formula; space group; functional; result
CuY₂Sb₄; P-4m2; r2SCAN+rVV10; bulk modulus 75 GPa
Y₂CaS₄; Pnma; HSE06; "computed least direct gap 2.46 eV; computed band gap with spin-orbit coupling 2.45 eV"